Formula & Symmetry & Case & Theory & Remark & Result \\
\hline
hydroxylated (101) surface of α-cristobalite SiO$_2$ with 4.9 single silanol groups nm⁻² & - & etch step (*NH)3SiF + HF(g) → (*NH)2SiF2 + *NH2 (HF breaking the Si-N back bond; NH in place of three of the site's O neighbours), cell area 1.63 nm² & RPBE//r2SCAN+rVV10 & r2SCAN+rVV10 missed its lab check on barriers & energy barrier from the adsorbed state 1.10 eV; transition-state energy relative to the separated reactants 0.73 eV; activation barrier in the reverse direction 0.62 eV \\
ferroelectric LiNbO3 & R3c & Ge on Nb's site & DD-RSH-CAM & this charge state isn't settled & nearest-neighbor Ge-O distance (charge state -3) 1.94 Å; off-centre displacement of the Ge atom at charge -3 0.19 Å \\
amorphous InGaZnO$_4$ & - & O atom (bonded to 1 In, 1 Ga and 1 Zn; 3.48 Å from the defect) at interstitial H (charge -1; as H on metal; nearest metals In at 1.9 Å, Ga at 2.0 Å, Zn at 2.6 Å, Ga at 3.1 Å and Zn at 3.4 Å) & r2SCAN & not checked against measurements; a learned potential made the glass; usually not the lowest form at this charge; without the cell's charged background, about 0.2 eV higher per unit of positive charge; with the core hole its sign may differ & initial-state O 1s core-level shift (CLS) from the mean O binding energy in the defect-free film -0.34 eV; ΔE$_B$(O 1s, initial state) with respect to the same site in the defect-free cell -0.15 eV \\
reaction cyclo[C(CH2CH3)CH2CH2CHCH]* → EtCpH* + H* on Ni(111) & - & EtCpH: 1-ethylcyclopentadiene & RPBE//rev-vdW-DF2 & not checked against measurements & ΔE of reaction with adsorbates at infinite separation -0.08 eV \\
In-Ga-Zn oxide (amorphous, 1:3:2 metal atomic ratio) & - & O atom (bonded to 2 Ga and 1 Zn; to 3 Ga and 1 Zn without the defect; 3.34 Å from the defect) at interstitial H (charge -1; as a hydroxyl; nearest metals Ga at 2.3 Å, Zn at 2.6 Å, Ga at 2.7 Å, Zn at 2.9 Å and Zn at 3.3 Å) & r2SCAN & such values missed their lab check; a learned potential made the glass; metals trap two of the electrons, and in HSE06 such forms are almost never as stable as charge +1 & nuclear quadrupole coupling constant C_Q of ¹⁷O 2.64 MHz; EFG tensor asymmetry 0.58 \\
Si–Si bond rupture in aqueous medium with F⁻ as the etching species (silicon represented by the cluster Si(SiH$_3$)(OH)F–SiH$_3$) & - & associative attack at 1 molar etchant, with 3 more water molecules included explicitly & ωB97M-V/C-PCM//B3LYP-D4 & this method missed its lab check & Gibbs energy change ΔG for forming the prereaction complex from the separated reactants at 25 °C 16.1 kJ mol⁻¹; Gibbs free energy of the first intermediate (adduct) relative to the separated reactants at 25 °C -3.1 kJ mol⁻¹; Gibbs free energy ΔG at 25 °C of the second transition state, in which the Si–Si bond breaks, referenced to infinitely separated reactants 35.1 kJ mol⁻¹; G$_{rel}$ of intermediate 2 after bond scission and attachment of a new group to the center (25 °C, reference: separated reactants) 24.2 kJ mol⁻¹; G(TS3, 2 H transfers) − ΣG(isolated reactants) at 25 °C 34.3 kJ mol⁻¹; G(product complex) − G(separated reactants) at 25 °C -120.0 kJ mol⁻¹ \\
the gas-phase reaction TaF5(CO) → TaF5 + CO & - & - & a collision-limit estimate on CCSD(T)//PBE0-D3(BJ) & not checked against measurements; at the collision or kT/h limit & upper bound on log10(k∞/s⁻¹) at 200 °C 13.0 \\
amorphous In-Ga mixed oxide with a molar In-to-Ga ratio of 1:1 & - & O atom (bonded to 2 In and 2 Ga; 3.68 Å from the defect) at interstitial H (charge +1; as a hydroxyl; nearest metals Ga at 2.4 Å, Ga at 2.5 Å, In at 2.5 Å, In at 2.6 Å and Ga at 3.1 Å) & LAK on r2SCAN geometries & such values missed their lab check; a learned potential made the glass; the sign means little, as η is near 1 & nuclear quadrupole coupling constant C_Q of ¹⁷O 2.35 MHz \\